[r2SCAN meta-GGA] boron impurity at the (101̄2)[12̄10] symmetric tilt boundary in hexagonal close-packed ruthenium, most favorable interstitial site, 1 solute per 0.69 nm² of boundary (remark: this method missed its lab check): energy of the segregated solute minus that of the solute on an interstitial site in bulk Ru = -0.96 eV
[RPBE] N at the coincidence interface of Ru(0001) with N-terminated WC-type TaN(0001), one solute atom per 1.01 nm², matched at 16:13 surface cells, rotated by 13.9°, TaN strained by 2.2% and 2.2% (remark: not checked against measurements; an idealized interface, with no sites tried inside the TaN): min E_seg vs. interstitial solute in bulk Ru (E_seg < 0: segregation favored) = -0.84 eV
[r2SCAN meta-GGA] boron at the coincidence interface joining Ru(0001) to β-Si₃N₄(0001), solute replacing the most compressed Ru atom, one per 1.58 nm², 25:3 surface-cell coincidence, 30° rotation, strain on Si₃N₄ 2.6% and 2.6% (remark: not checked against measurements; an idealized interface, with no sites tried inside the Si3N4; the solute relaxes over 1 Å off that site): energy of the segregated solute minus that of the solute on an interstitial site in bulk Ru = -0.68 eV
[r2SCAN meta-GGA] O at the Ru(0001)/bcc Ta(110) coincidence interface, 0.76 nm² of interface per solute atom, supercell with 6:5 surface cells, rotation angle 19.5°, in-plane strains in Ta of 0.2% and -1.8% (remark: not checked against measurements; an idealized interface, with no sites tried inside the Ta): min E_seg vs. interstitial solute in bulk Ru (E_seg < 0: segregation favored) = -4.77 eV